Calculated properties

## Si: silicon with 1 Li and 1 H added, and 1 Si removed, in charge state −2, structure 9c0424
PBEsol results
energy relative to the initial configuration: -0.68 eV

## HfO2: monoclinic HfO2 with 1 N and 1 H added, structure 215b91
PBEsol results
energy relative to the initial configuration: -1.01 eV